DFT results

Calculations on HfZrRu2Sb2 in P-4m2 (+2.4% uniaxial strain along [110], other dimensions held) with HSEsol yield a computed band gap of 0.00 eV.